triclinic copper(II) tungstate, Cu diffusion via vacancies, ion charge: 2, path: the easiest that leads in all three directions / r2SCAN on a learned potential's paths / E_m (3D): 1.77 eV
Bi2SeS2 [Immm], Bi diffusion via vacancies, ion charge: 3, path: the easiest that leads in all three directions / r2SCAN+rVV10 on a learned potential's paths / E_m (3D): 0.98 eV